[r2SCAN+rVV10] HfSnO4 [I41md]: hole eff. mass (directional harmonic avg.) = 1.719 m_e
[AM05] zinc-blende ZnSe [F-43m], at 0.5 GPa: hole eff. mass (directional harmonic avg.) = 0.232 m_e; vs measured: ZnSe (F-43m) at ambient pressure: hole mass 0.6 m_e (density-of-states)
[r2SCAN meta-GGA] wurtzite AlN [P63mc]: hole eff. mass (directional harmonic avg.) = 0.699 m_e
[DFT (PBE)] ZB gallium arsenide: hole eff. mass (directional harmonic avg.) = 0.061 m_e; vs measured: hole mass 0.5 m_e (298 K)
[DFT (PBEsol)] B₂AsSb [#160], +1.5% strain applied along the [0001] axis: hole eff. mass (directional harmonic avg.) = 0.226 m_e, Voigt–Reuss–Hill shear modulus = 99.79 GPa, modulus of elasticity (Hill average) = 231.2 GPa, single-crystal elastic constant C11 = 258.5 GPa, single-crystal elastic constant C12 = 48.33 GPa
[r2SCAN+rVV10] cubic calcium fluoride, (001) in-plane biaxial strain of -3%: hole eff. mass (directional harmonic avg.) = 1.836 m_e
[DFT (PBEsol)] HfSiC₂ [#160], -1% strain applied along the [0001] axis (remark: doubtful): hole eff. mass (directional harmonic avg.) = 1.282 m_e
[r2SCAN meta-GGA] B1 strontium sulfide, (001) in-plane biaxial strain of -0.75%: hole eff. mass (directional harmonic avg.) = 0.555 m_e, elastic strain energy = 1.486 meV atom⁻¹, average in-plane stress (tensile positive) = -1.059 GPa
[r2SCAN meta-GGA] BeWO4 [F-43m] (remark: doubtful): hole eff. mass (directional harmonic avg.) = 2.234 m_e
[GLLB-SC] antifluorite rubidium selenide [#225] (remark: doubtful): hole eff. mass (directional harmonic avg.) = 3.266 m_e
[PBEsol+D3(BJ)] Zn3S2Se [I-4m2]: hole eff. mass (directional harmonic avg.) = 0.320 m_e
[DFT-LDA] MoSeTe [#160]: hole eff. mass (directional harmonic avg.) = 1.034 m_e
[DFT (PBE)] zinc-blende CdS [F-43m], -2.4% biaxial strain in the (001) plane: hole eff. mass (directional harmonic avg.) = 0.285 m_e, elastic strain energy = 4.804 meV atom⁻¹, average in-plane stress (tensile positive) = -1.203 GPa; vs measured: unstrained CdS (wurtzite, zincblende): hole mass 0.8 m_e (300 K)
[DFT-LDA] lead sulfide [#194]: hole eff. mass (directional harmonic avg.) = 0.203 m_e; vs measured: PbS (Fm-3m): hole mass 0.1 m_e (approximate)
[DFT (PBEsol)] KInTe₂ [#140]: hole eff. mass (directional harmonic avg.) = 0.573 m_e, Voigt–Reuss–Hill shear modulus = 11.73 GPa, modulus of elasticity (Hill average) = 29.25 GPa, single-crystal elastic constant C11 = 31.95 GPa, single-crystal elastic constant C12 = 12.45 GPa
[r2SCAN meta-GGA] cubic boron nitride, (111) in-plane biaxial strain of +0.5%: hole eff. mass (directional harmonic avg.) = 0.503 m_e, elastic strain energy = 0.844 meV atom⁻¹, average in-plane stress (tensile positive) = 5.265 GPa
[optB88-vdW] NaInSe₂ [#166]: hole eff. mass (directional harmonic avg.) = 0.645 m_e
[DFT (PBEsol)] Sc₃AlN₄ [#139], under biaxial strain of +1% in the (001) plane, other dimensions fixed: hole eff. mass (directional harmonic avg.) = 0.335 m_e, elastic strain energy = 3.032 meV atom⁻¹, average in-plane stress (tensile positive) = 4.848 GPa
[DFT (PBE)] GaAl₂N₃ [#119] (remark: doubtful): hole eff. mass (directional harmonic avg.) = 0.572 m_e
[DFT-LDA] Al₄PAsSb₂ [#121]: hole eff. mass (directional harmonic avg.) = 0.207 m_e
[DFT (PBEsol)] YScGaN3 [P3m1], -2.25% biaxial strain in the (0001) plane: hole eff. mass (directional harmonic avg.) = 0.553 m_e, Voigt–Reuss–Hill shear modulus = 101.7 GPa, modulus of elasticity (Hill average) = 265.3 GPa, single-crystal elastic constant C11 = 400.1 GPa, single-crystal elastic constant C12 = 165.7 GPa
[RPBE] ScInN₂ [#156] (remark: doubtful): hole eff. mass (directional harmonic avg.) = 0.543 m_e
[PW91] GaAl₃Sb₄ [#156]: hole eff. mass (directional harmonic avg.) = 0.138 m_e
[DFT-LDA] zinc-blende CdSe [F-43m], -2.4% uniaxial strain along [001], other dimensions held: hole eff. mass (directional harmonic avg.) = 0.140 m_e, elastic strain energy = 3.551 meV atom⁻¹, longitudinal stress in uniaxial tension (+) or compression (−) = -1.745 GPa; vs measured: unstrained CdSe (P63mc): hole mass 0.6 m_e (density-of-states)